Computed values

Within rSCAN, β-NNb2 is found to have a DOS near E_F (about ±0.2 eV) of 0.379 states/eV per atom.
Within optB86b-vdW, Cd3HgO4 (Pm-3m) is found to have a DOS near E_F (about ±0.2 eV) of 0.123 states/eV per atom.